amorphous phase of InGaZnO4 (270 K/ps quench), In atom (bonded to 5 O; 3.70 Å from the defect) at an O vacancy (charge 0; the missing O was bonded to 2 In and 2 Zn; nearest metals Zn at 1.5 Å, Zn at 1.9 Å, In at 1.9 Å, In at 2.4 Å and Ga at 3.5 Å)
functional: LAK on r2SCAN geometries
remark: such values missed their lab check, which had only other elements; a learned potential made the glass
¹¹⁵In NQCC (C_Q): -253 MHz

amorphous In-Ga-Zn-O (In:Ga:Zn = 4:1:1), In atom (neighbours O at 2.15, 2.15, 2.16, 2.18, 2.20 and 2.25 Å; nearest metal Ga at 3.14 Å; 2.71 Å from the defect) at interstitial H (charge +1; as a hydroxyl; nearest metals Zn at 2.2 Å, Zn at 2.3 Å, In at 2.7 Å, In at 2.7 Å and In at 2.8 Å)
functional: HSE06 on r2SCAN geometries
remark: such values missed their lab check, which had only other elements; a learned potential made the glass; includes a lasting rearrangement of the glass
¹¹⁵In NQCC (C_Q): 89 MHz
quadrupolar asymmetry: 0.55

amorphous In-Ga-Zn-O (In:Ga:Zn = 2:1:2), In atom (bonded to 5 O at 2.09 to 2.31 Å), pristine, quenched model 4
functional: r2SCAN with semicore states
remark: such values missed their lab check, which had only other elements; a learned potential made the glass
¹¹⁵In NQCC (C_Q): 194 MHz

amorphous In-Ga-Zn-O (In:Ga:Zn = 10:1:1), In atom (bonded to 5 O; 2.60 Å from the defect) at interstitial H (charge -1; as a hydroxyl; nearest metals Zn at 2.3 Å, Ga at 2.4 Å, In at 2.6 Å, In at 2.6 Å and In at 2.9 Å)
functional: LAK on r2SCAN geometries
remark: such values missed their lab check, which had only other elements; a learned potential made the glass; it may ionize in a larger cell; metals trap two of the electrons, and in HSE06 such forms are almost never as stable as charge +1; includes a lasting rearrangement of the glass
¹¹⁵In NQCC (C_Q): -164 MHz

amorphous In-Ga-Zn oxide (In:Ga:Zn = 5:1:3), In atom (bonded to 6 O; 2.75 Å from the defect) at interstitial H (charge +1; as a hydroxyl; nearest metals Zn at 2.4 Å, In at 2.7 Å, In at 2.9 Å, In at 2.9 Å and In at 2.9 Å)
functional: LAK on r2SCAN geometries
remark: such values missed their lab check, which had only other elements; a learned potential made the glass; includes a lasting rearrangement of the glass
¹¹⁵In NQCC (C_Q): 244 MHz

amorphous In-Ga-Zn oxide (In:Ga:Zn = 2:1:1), In atom (bonded to 5 O at 2.07 to 2.21 Å), defect-free, quenched sample 2
functional: r2SCAN with semicore states
remark: such values missed their lab check, which had only other elements; a learned potential made the glass
¹¹⁵In NQCC (C_Q): -217 MHz

amorphous indium-zinc oxide (1:1 In:Zn), In atom (bonded to 5 O; 3.91 Å from the defect) at an O vacancy (charge 0; the missing O was bonded to 1 In and 3 Zn; nearest metals In at 1.5 Å, Zn at 1.7 Å, Zn at 2.4 Å, Zn at 2.4 Å and In at 3.4 Å)
functional: LAK on r2SCAN geometries
remark: such values missed their lab check, which had only other elements; a learned potential made the glass
¹¹⁵In NQCC (C_Q): 261 MHz

In2O3 with an amorphous structure, In atom (bonded to 6 O; 3.95 Å from the defect) at an O vacancy holding one H (charge -1; as H on metal; the missing O was bonded to 3 In; nearest metals In at 1.4 Å, In at 1.9 Å, In at 2.3 Å, In at 3.1 Å and In at 3.8 Å)
functional: HSE06 on r2SCAN geometries
remark: such values missed their lab check, which had only other elements; a learned potential made the glass; metals trap two of the electrons, and in HSE06 such forms are almost never as stable as charge +1
¹¹⁵In NQCC (C_Q): 23 MHz

amorphous In-Ga-Zn oxide (In:Ga:Zn = 3:1:2), In atom (bonded to 5 O at 2.11 to 2.21 Å), defect-free, quenched sample 5
functional: LAK on r2SCAN geometries
remark: such values missed their lab check, which had only other elements; a learned potential made the glass
¹¹⁵In NQCC (C_Q): 148 MHz